Computed values

## bare TiN (100) substrate, surface Ti atom (bonded to 5 N, and to O of the adsorbate; 0.2 Å above the adsorbate-free surface's top heavy atom; one of 2 alike) beside reacted H2O2 (split into 2 × OH (on Ti)), surface coverage 0.86 nm⁻²
RPBE ΔSCF on r2SCAN+rVV10 geometries results
remark: its lab check passed, but had no case like this; its calibration, in a metal, may not carry over; other products may be lower
Ti 2p3/2 core-level binding energy (CLBE, Fermi-level reference, aligned to one measured peak): 455.49 eV

## pristine (001) facet of C54-type TiSi₂, surface Ti atom (bonded to 7 Si, and to Cl and 2 Si of the adsorbate; 0.1 Å above the adsorbate-free surface's top heavy atom) beside reacted Si2Cl6 (split into Cl2Si2 (on Si and Ti), 3 × Cl (on Ti) and Cl (on Si and Ti)), surface coverage 0.64 nm⁻²
PBEsol ΔSCF on r2SCAN+rVV10 geometries results
remark: its lab check passed, but had no case like this; the thin slab distorts; the surface is metastable, as it has a lower form; its calibration, in a metal, may not carry over; other products may be lower
Ti 2p3/2 core-level binding energy (CLBE, Fermi-level reference, aligned to one measured peak): 453.97 eV